Computed values

Task: estimate the HSE12 result for monoclinic K2TiBr4I2(001) in C2/m (12.5 Å film).
Answer: ionization energy 6.91 eV

Task: estimate the MACE-MPA-0 (machine-learned potential) result for the (10-10) surface of Y3PtAu2In3 in P-62m (19.9 Å film).
Answer: surface energy 1.06 J/m²